Calculations on a largely disordered Pt₃Tl gate on amorphous Al₂O₃, interfacial oxygen 2 nm⁻² with r²SCAN with HSE06 band edges (remark: a learned potential made the glass; doubtful) yield a Schottky barrier height for holes of 2.835 eV.

With r²SCAN with HSE06 band edges, we obtain for a crystalline Ir₃Al gate on amorphous Al₂O₃, interfacial oxygen 2 nm⁻² (remark: a learned potential made the glass; doubtful) a Schottky barrier height for holes of 3.445 eV.

With r²SCAN with hybrid band edges, we obtain for GaN with an amorphous Ge₀.₇Zr₀.₃O₂ overlayer (remark: a learned potential made the glass) a VBO (barrier for holes) of 1.819 eV.

Calculations on a largely disordered Cr₃Zr gate on amorphous ZrO₂ with r²SCAN with HSE06 band edges (remark: a learned potential made the glass; doubtful) yield a Schottky barrier height for holes of 4.219 eV.

With r²SCAN with HSE06 band edges, we obtain for a largely disordered Ni₃La gate on amorphous ZrO₂, interfacial oxygen 7 nm⁻² (remark: a learned potential made the glass; doubtful) a Schottky barrier height for holes of 3.933 eV.

With r²SCAN with hybrid band edges, we obtain for GaN with an amorphous GaO₁.₂₉N₀.₁₄ overlayer (remark: a learned potential made the glass) a VBO (barrier for holes) of 0.87 eV.

With r²SCAN with HSE06 band edges, we obtain for a PbRh gate on amorphous Al₂O₃ (remark: a learned potential made the glass; doubtful) a Schottky barrier height for holes of 4.133 eV.

With r²SCAN with HSE06 band edges, we obtain for a crystalline Ta₃W gate on amorphous HfO₂ (remark: a learned potential made the glass; doubtful) a Schottky barrier height for holes of 4.093 eV.